Simulation summary

Mg2Hg2ZnTe5 [I-4m2] (+1% biaxial strain in the (001) plane) was studied in OFR2, where its atomic volume equals 32.7 Å³ per atom.
WMo2TaTe8 [#44] was studied in r²SCAN+rVV10, where its average DOS within approximately ±0.4 eV of the Fermi level equals 0.298 states/eV per atom.